Q: What does ωB97M-V//ωB97X-D3(BJ) give for the gas-phase dissociation TaCl2(NH2)⁺ → TaCl(NH2)⁺ + Cl (remark: not checked against measurements; a ground state's spin is unsure)?
A: The energy of dissociation at 0 K is 5.12 eV.

Q: What does ωB97M-V//ωB97X-D3(BJ) give for the gas-phase dissociation GeH2(iBu)⁺ → GeH(iBu) + H⁺ (remark: not checked against measurements)?
A: The energy of dissociation at 0 K is 8.93 eV.

Task: estimate the ωB97M-V//ωB97X-D3(BJ) result for MoF⁻ formation by gas-phase elimination of atomic S from MoSF⁻ (remark: not checked against measurements; a ground state's spin is unsure).
Answer: energy of dissociation at 0 K 5.28 eV

Task: estimate the ωB97M-V//ωB97X-D3(BJ) result for the gas-phase dissociation In(OiPr)2⁻ → In(OiPr) + OiPr⁻ (remark: not checked against measurements).
Answer: energy of dissociation at 0 K 2.13 eV

Task: estimate the ωB97M-V//ωB97X-D3(BJ) result for GeClI3⁻(g) → GeClI2(g) + I⁻(g) (remark: not checked against measurements).
Answer: energy of dissociation at 0 K 1.90 eV

Task: estimate the ωB97M-V//ωB97X-D3(BJ) result for the gas-phase dissociation HfBr(NMe2)2⁺ → HfBr(NMe2)⁺ + NMe2 (remark: not checked against measurements).
Answer: energy of dissociation at 0 K 4.49 eV

Q: What does ωB97M-V//ωB97X-D3(BJ) give for the gas-phase dissociation TiCl2(OEt)⁺ → TiCl(OEt)⁺ + Cl (remark: not checked against measurements)?
A: The energy of dissociation at 0 K is 3.53 eV.

Q: What does ωB97M-V//ωB97X-D3(BJ) give for the gas-phase dissociation InCpCl2⁺ (rearranged) → InCpCl + Cl⁺ (remark: not checked against measurements)?
A: The energy of dissociation at 0 K is 8.26 eV.

Q: What does ωB97M-V//ωB97X-D3(BJ) give for the gas-phase dissociation OEt⁻ → C2H5⁻ + O (parent molecule: ethoxyl radical) (remark: not checked against measurements)?
A: The energy of dissociation at 0 K is 5.82 eV.

Task: estimate the ωB97M-V//ωB97X-D3(BJ) result for the gas-phase dissociation AsH2Me⁺ → AsHMe + H⁺ (remark: not checked against measurements).
Answer: energy of dissociation at 0 K 7.55 eV

Task: estimate the ωB97M-V//ωB97X-D3(BJ) result for the gas-phase dissociation Ir(Me-amd)(CO)⁺ → Ir(CO)⁺ + Me-amd (Me-amd: N,N'-dimethylacetamidinato) (remark: not checked against measurements).
Answer: energy of dissociation at 0 K 5.15 eV

Task: estimate the ωB97M-V//ωB97X-D3(BJ) result for the gas-phase dissociation C2F3Br⁺ → CFBr⁺ + CF2 (parent molecule: bromotrifluoroethylene) (remark: not checked against measurements).
Answer: energy of dissociation at 0 K 3.95 eV

Task: estimate the ωB97M-V//ωB97X-D3(BJ) result for Rh(PF3)⁻ formation by gas-phase elimination of atomic H from RhH(PF3)⁻ (remark: not checked against measurements).
Answer: energy of dissociation at 0 K 3.00 eV

Q: What does ωB97M-V//ωB97X-D3(BJ) give for the gas-phase dissociation Si(CH2Ph)F3⁻ → SiF3 + CH2Ph⁻ (remark: not checked against measurements; the ion is at best metastable)?
A: The energy of dissociation at 0 K is 2.33 eV.

Q: What does ωB97M-V//ωB97X-D3(BJ) give for the gas-phase dissociation AlHEt2⁻ → AlHEt + C2H5⁻ (remark: not checked against measurements; the ion is at best metastable)?
A: The energy of dissociation at 0 K is 3.56 eV.

Q: What does ωB97M-V//ωB97X-D3(BJ) give for the gas-phase dissociation RhH(PF3)4⁻ → Rh(PF3)4⁻ + H (remark: not checked against measurements)?
A: The energy of dissociation at 0 K is 0.37 eV.